## orthorhombic InTiHf3 (No. 63)
DFT-r2SCAN results
imaginary part of the interband dielectric function at 0.5 eV: 75
imaginary part of the interband dielectric function at 0.75 eV: 52
imaginary part of the interband dielectric function at 1 eV: 44
imaginary part of the interband dielectric function at 1.25 eV: 35
imaginary part of the interband dielectric function at 1.5 eV: 31
imaginary part of the interband dielectric function at 2 eV: 21

## Pd8Si2S (C2/m)
DFT-r2SCAN results
width of the photon-energy range with hyperbolic dispersion: 0.00 eV
average interband ε₂ between 800 and 2500 nm: 32

## monoclinic Ir3Ni (No. 12)
DFT-r2SCAN results
imaginary part of the interband dielectric function at 0.5 eV: 151
imaginary part of the interband dielectric function at 0.75 eV: 119
imaginary part of the interband dielectric function at 1 eV: 95
imaginary part of the interband dielectric function at 1.25 eV: 76
imaginary part of the interband dielectric function at 1.5 eV: 58
imaginary part of the interband dielectric function at 2 eV: 35

## SrLaIrO6 (P-31c)
DFT-r2SCAN results
5d-projected electron count per La site in the occupied bands: 1.1
occupied La 5d band centre relative to E_F: -3.28 eV
4f-projected electron count per La site in the occupied bands: 0.3
occupied La 4f band centre relative to E_F: -2.05 eV
5d-projected electron count per Ir site in the occupied bands: 5.8
occupied Ir 5d band centre relative to E_F: -5.75 eV

## orthorhombic Ba2TlSbS5 (No. 36)
r²SCAN+rVV10 results
⟨V_Bader⟩(Tl): 22.7 Å³
⟨V_Bader⟩(Ba): 26.0 Å³
⟨V_Bader⟩(Sb): 21.0 Å³
⟨V_Bader⟩(S): 29.4 Å³

## tetragonal Pd2RhMgB (No. 123)
DFT-r2SCAN results
Rh 4d PDOS at E_F (states/eV/Rh atom): 0.070
Pd 4d PDOS at E_F (states/eV/Pd atom): 0.034
B 2p PDOS at E_F (states/eV/B atom): 0.019

## cubic RuCaRa2O6 (No. 225)
DFT-r2SCAN results
imaginary part of the interband dielectric function at 0.5 eV: 0.76
imaginary part of the interband dielectric function at 0.75 eV: 0.11
imaginary part of the interband dielectric function at 1 eV: 1.6
imaginary part of the interband dielectric function at 1.25 eV: 6.4
imaginary part of the interband dielectric function at 1.5 eV: 2.7
imaginary part of the interband dielectric function at 2 eV: 3.9

## 6H-CdI2 (No. 156)
r²SCAN+rVV10 results
average Bader charge of Cd: 0.90 e
average Bader charge of I: -0.45 e